Simulation summary

Formula, Symmetry, Functional, Remark, net spin moment [μB per atom]
Ta2CrFe, P4/mmm, r2SCAN, -, 0.2
Hf-Mn-Al compound Hf2Mn2Al3, #191, HSE06, not the ground state, 1.0